DFT-LDA predicts that the (11-20) ZnCd2S2Te surface [P3m1] (4.1 Å thick film) (remark: doubtful: it includes the strain energy of another functional's geometry) has a surface energy of 0.4 J m⁻². HSE06 hybrid DFT predicts that YAgSTe [C2/m] has a volume per atom of 26 A^3/atom. DFT (PBEsol) predicts that Ru substituting for Ir in TiTaIr2Co4 [P4mm] (1 in 8) has a density of states within about 0.4 eV of the Fermi energy of 1.062 states/eV per atom. r2SCAN+D3(BJ)-ATM gives the (100) IrRb4O4 surface [I4/m] (12.2 Å thick film) (remark: not the ground state) a maximum atom-resolved spin moment of 1.361 Bohr magnetons. r2SCAN+D3(BJ) predicts that ordered In0.5Ga0.5Se0.125Te0.875 [Pm] has a lattice parameter along the a axis of 7.178 angstrom, a unit-cell parameter b of 4.153 angstrom and a cell parameter along the c axis of 17.42 angstrom. r2SCAN meta-GGA predicts that neutral Hf on the Al site (next to 3 Al, 1 Hf and 12 Mn) in Al3Mn8Hf [P3m1] (36-atom host supercell) (remark: doubtful) has a density of states within about 0.4 eV of the Fermi energy of 0.801 states/eV per atom, a degree of spin polarisation around EF of -27.55 %, a cell spin magnetic moment of 21.87 Bohr magnetons and a maximum atom-resolved spin moment of 3.134 Bohr magnetons. DFT (PBEsol) gives a neutral vacant Nb site (site 1 of 5) in Nb12TaSb3 [Pmmm] (32-atom cell, μi = μi(pure element)) a ΔEf of 3.5 eV. r2SCAN meta-GGA predicts that MoTa [Pmmm] has a density of states within about 0.2 eV of the Fermi energy of 0.619 states/eV per atom.